DFT results

| formula | symmetry | case | theory | remark | density of states within about 0.4 eV of the Fermi energy [states/eV per atom] |
|---|---|---|---|---|---|
| LaScGa2 | P4/mmm | Li substituting for Ga, 25% Li | HSE06 | - | 0.482 |
| trigonal V3WAl2C2 | P3m1, No. 156 | Mo(V) (site 3 of 3), 1 out of 12 | PBEsol | - | 0.558 |
| Ag2GaAl6 | C2/m | neutral C interstitial, 27-atom cell | r²SCAN | - | 0.339 |
| orthorhombic Y7Ni2Te2 | Imm2, No. 44 | - | HISS | - | 0.609 |
| monoclinic In5Sn2Bi5 | C2/m, No. 12 | Mg(Bi) (12-fold site), 1 out of 15 | BEEF-vdW | - | 0.511 |
| monoclinic Ta2NbW3C6 | Cm, No. 8 | neutral V(Ta) (site 2 of 2), 24 atoms per supercell | PBEsol | - | 0.467 |
| C15 TaCr2 | - | - | LDA | - | 1.096 |
| AgAl | Pmmn | neutral Al vacancy, 32-atom cell | WC | - | 0.272 |
| monoclinic Hf15B3CN11 | Cm, No. 8 | - | PBEsol | - | 0.235 |
| tetragonal ScRhGa5 | P4/mmm, No. 123 | neutral V(Ga) (12-fold site), 28 atoms per supercell | PBEsol | - | 0.333 |
| cubic Sr2TiTaO6 | Fm-3m, No. 225 | - | v2-sregTM | - | 0.207 |
| monoclinic HfTiMoSi6 | P2, No. 3 | Ag(Ti), 1 out of 4 | r2SCAN+SOC | - | 0.297 |
| trigonal Pt4Cu3Al3 | P3m1, No. 156 | neutral V(Pt) (next to 5 Al, 3 Cu and 3 Pt), 30 atoms per supercell | HISS | - | 0.271 |
| hexagonal Mg2RhSi | P63/mmc, No. 194 | neutral V(Si), 32 atoms per supercell | r2SCAN-L | doubtful | 0.315 |
| monoclinic LaNi6Cu6 | C2/m, No. 12 | neutral V(Cu) (site 3 of 3), 26 atoms per supercell | r²SCAN | - | 0.834 |
| orthorhombic Ta5Si3 | Fmmm, No. 69 | Sn(Si) (site 1 of 3), 1 out of 12 | HSE06 | - | 0.289 |